First-principles data

CaScSn6 [P4/mmm] / N12 / E_form -0.5 eV atom⁻¹
monoclinic PtTa2Te6 [No. 12] / DFT-LDA (remark: doubtful: it includes the strain energy of another functional's geometry) / E_form -0.4 eV atom⁻¹
tetragonal Sr2Pt3ZnGe4 [No. 115] / r2SCAN meta-GGA / E_form -0.8 eV atom⁻¹
orthorhombic Zr3C2N [No. 71] / PET-OMAD-S (machine-learned potential) / E_form -1.3 eV atom⁻¹